DFT results

MVS gives P at the N position in Hf4CN (#109) (1 in every 6 substituted) a density of states within about 0.4 eV of the Fermi energy of 0.390 states/eV per atom. HSE06 predicts that Au at the Mg position in MgYAl4 (#164) (1 in every 6 substituted) has a density of states within about 0.4 eV of the Fermi energy of 0.366 states/eV per atom. LDA gives a neutral Pt vacancy in PtCuAl2 (Fm-3m) (32-atom cell) a density of states within about 0.4 eV of the Fermi energy of 0.235 states/eV per atom. r²SCAN+SOC gives neutral F in an interstitial position in In2Ga2N3As (#8) (32-site supercell) a density of states within about 0.4 eV of the Fermi energy of 0.066 states/eV per atom. rVV10 predicts that Br at the S position (site 5 of 8) in TaNb2WS8 (#160) (1 in every 24 substituted) has a density of states within about 0.4 eV of the Fermi energy of 0.522 states/eV per atom. PBEsol gives a neutral missing W atom (site 1 of 4) in Ta2W9Mo (#139) (24-site supercell) a density of states within about 0.4 eV of the Fermi energy of 0.544 states/eV per atom. r2SCAN predicts that Zr2CoZn (#123) has a density of states within about 0.4 eV of the Fermi energy of 0.634 states/eV per atom and a highest spin magnetic moment among all atomic sites of 1.587 μB. r²SCAN-L predicts that vanadium at the Ti position in C11b Ti2Pd (V doping level: 10%) (remark: doubtful: the average over energy may be far from the value at the Fermi level itself, and can even change the other way) has a density of states within about 0.4 eV of the Fermi energy of 0.868 states/eV per atom. PBEsol predicts that Sn at the Nb position in Ti2NbB4 (#71) (1 in every 5 substituted) has a density of states within about 0.4 eV of the Fermi energy of 0.296 states/eV per atom. r2SCAN predicts that a neutral missing N atom (site 4 of 5) in Ga6N5As (#8) (24-site supercell) has a density of states within about 0.4 eV of the Fermi energy of 0.160 states/eV per atom. MS0 predicts that Nb5Se4 (I4/m) has a density of states within about 0.4 eV of the Fermi energy of 0.512 states/eV per atom. r2SCAN gives Cs at the K position in K2HfNbO6 (#225) (1 in every 8 substituted) a density of states within about 0.4 eV of the Fermi energy of 0.522 states/eV per atom. PBEsol predicts that Hf substituting for Zr (site 1 of 3) in Zr5Ga2C3 (C2/m) (1 in 15) (remark: doubtful: it relaxed to a cell whose proportions differ from the given one's by over 8%) has a density of states within about 0.4 eV of the Fermi energy of 0.343 states/eV per atom. r²SCAN+SOC gives Ag at the Al position in B8 AlP (1 in every 24 substituted) a density of states within about 0.4 eV of the Fermi energy of 0.203 states/eV per atom. rVV10 predicts that Ti10TaNb (#12) has a density of states within about 0.4 eV of the Fermi energy of 1.605 states/eV per atom. HSE06 predicts that a neutral Ag vacancy in PtAu4Ag (Cmc21) (36-atom cell) has a density of states within about 0.4 eV of the Fermi energy of 0.282 states/eV per atom. r²SCAN+SOC gives a neutral missing Rh atom in Rh2Cd5 (#55) (28-site supercell) a density of states within about 0.4 eV of the Fermi energy of 0.398 states/eV per atom. HISS gives a neutral native Mg interstitial in MgYZn4 (#191) (36-site supercell) a density of states within about 0.4 eV of the Fermi energy of 0.375 states/eV per atom. r2SCAN gives neutral O in an interstitial position in BaPt2CuGa4 (#166) (32-site supercell) a density of states within about 0.4 eV of the Fermi energy of 0.364 states/eV per atom. r²SCAN+SOC gives Y2PtCu4Ga3 (#115) a density of states within about 0.4 eV of the Fermi energy of 0.498 states/eV per atom. r2SCAN predicts that Si substituting for Ga (5-fold site) in ScPdGa4 (P21/m) (1 in 16) has a density of states within about 0.4 eV of the Fermi energy of 0.281 states/eV per atom. LDA gives a neutral native O interstitial in YSc2O4 (#63) (42-site supercell) a density of states within about 0.4 eV of the Fermi energy of 0.140 states/eV per atom. PBEsol gives Ni5Cu3In4 (#10) a density of states within about 0.4 eV of the Fermi energy of 0.505 states/eV per atom. HSE06 gives ZrTiAg8 (#12) a density of states within about 0.4 eV of the Fermi energy of 0.410 states/eV per atom, a Voigt–Reuss–Hill shear modulus of 32.46 GPa, an E_VRH of 87.79 GPa, an ω_max(Γ) of the simulation cell of 212.8 cm^-1, an energy relative to the composition-weighted average of ZrAg4 and TiAg4 in their Immm forms of 0.041 meV/atom and a polycrystalline Poisson's ratio ν (Hill average) of 0.352. LDA gives a neutral Ti-on-Pd antisite defect in TiPdZnAl (#216) (32-site supercell) a density of states within about 0.4 eV of the Fermi energy of 0.520 states/eV per atom. PBEsol predicts that a neutral missing Al atom (site 3 of 4) in Ti2NbAl9 (#71) (36-site supercell) has a density of states within about 0.4 eV of the Fermi energy of 0.475 states/eV per atom. PBEsol predicts that a neutral missing Pd atom (6-fold site) in MgZrPd (#157) (27-site supercell) has a density of states within about 0.4 eV of the Fermi energy of 0.872 states/eV per atom. vdW-DF3-opt2 gives Pd7Au2 (#162) a density of states within about 0.4 eV of the Fermi energy of 1.448 states/eV per atom. HSE06 gives Zn substituting for Al (3-fold site) in Mg3FeAl9Si5 (P-62m) (1 in 18) a density of states within about 0.4 eV of the Fermi energy of 0.157 states/eV per atom. r2SCAN gives Lu at the Sc position in ScRhAu2 (#123) (1 in every 8 substituted) a density of states within about 0.4 eV of the Fermi energy of 0.164 states/eV per atom. PBEsol gives neutral He in an interstitial position in MgRh4Al3 (#123) (32-site supercell) a density of states within about 0.4 eV of the Fermi energy of 0.203 states/eV per atom. SG4 predicts that Ta3Nb5As3P5 (#1) has a density of states within about 0.4 eV of the Fermi energy of 0.230 states/eV per atom.